First-principles data

Q: What does DFT (r2SCAN) give for Ti4NO (P2/m)?
A: The average DOS within approximately ±0.2 eV of the Fermi level is 0.553 states/eV per atom, the Voigt–Reuss–Hill shear modulus is 130.2 GPa, the Young's modulus E in the Hill approximation is 320.1 GPa, the Poisson's ratio (Voigt–Reuss–Hill average) is 0.229, the polycrystalline longitudinal elastic wave velocity vl is 8.591 km/s and the transverse elastic wave velocity in the polycrystal is 5.093 km/s.

Q: What does TASK give for GdTaO4 (P2/c) (+2% biaxial strain in the (001) plane, other dimensions held)?
A: The max. atomic spin moment ms is 6.754 μ_B.

Q: What does r2SCAN+rVV10 give for PtAs2O2 (R-3m) (at 3 GPa)?
A: The lowest ω_opt(Γ) (< 0 if imaginary) is 23.75 cm⁻¹.

Q: What does DFT (LDA) give for ordered InP0.25Sb0.75 (R3m)?
A: The mean atomic volume is 31.4 Å³ per atom.

Q: What does DFT (LDA) give for ZrMn2O6 (P-31m) (P = 10 GPa) (remark: not the ground state)?
A: The magnetization M is 0.67 Bohr magnetons per atom.

Q: What does WC give for NaNbS2 (P6_3/mmc) (constrained to the NaNbSe2 lattice)?
A: The calculated direct band gap is 1.000 eV.

Q: What does DFT-PBEsol give for CsCdTlCl6 (P312) ((0001) biaxial strain, ε = +0.75%) (remark: without LO-TO splitting)?
A: The ω_max(Γ) is 241 cm⁻¹.

Q: What does DFT-PBEsol give for ordered Ge0.375Si0.625 (P-4m2) ((110) biaxial strain, ε = +1.2%)?
A: The strain energy Es is 2.849 meV per atom and the mean in-plane stress σ∥ (positive = tensile) is 1.793 GPa.

Q: What does PET-MAD-S 1.6 (machine-learned potential) give for Ga2AlBSb4 (R3m)?
A: The Voigt–Reuss–Hill shear modulus is 35.01 GPa, the Young's modulus E in the Hill approximation is 87.18 GPa, the elastic modulus C11 is 103.4 GPa, the elastic modulus C12 is 32.23 GPa, the elastic modulus C13 is 28.59 GPa and the elastic modulus C33 is 128.8 GPa.

Task: estimate the mBEEF result for ordered Mg0.75Cd0.125Zn0.125 (I4/mmm).
Answer: calculated E_gap 0.00 eV

Task: estimate the PET-MAD-S 1.6 (machine-learned potential) result for BaSrNF (R3m).
Answer: elastic modulus C44 9.17 GPa, Poisson's ratio (Voigt–Reuss–Hill average) 0.330, polycrystalline longitudinal elastic wave velocity vl 3.871 km/s, transverse elastic wave velocity in the polycrystal 1.951 km/s and θD from elastic constants 236.9 K

Task: estimate the DFT-PBEsol result for LuAlO3 (P2_1/m) (constrained to the ScAlO3 lattice).
Answer: calculated E_gap 4.39 eV

Task: estimate the rVV10 result for SnGeSb2S5 (R3m).
Answer: formation energy from the elements -0.39 eV atom⁻¹

Q: What does DFT-PBEsol give for Mg4As2O (I4/mmm)?
A: The calculated E_gap is 1.06 eV.

Q: What does DFT-PBEsol give for LuInSe2 (R3m) ((0001) biaxial strain, ε = +1%)?
A: The strain energy Es is 1.244 meV per atom and the mean in-plane stress σ∥ (positive = tensile) is 0.748 GPa.

Q: What does HSE06+D3 give for ClBr (P2_1/c)?
A: The calculated direct band gap is 3.190 eV.